Sr2CdO2ClBr [I4mm] by PBEsol+U => harmonic mean of the directional hole effective masses 0.608 mₑ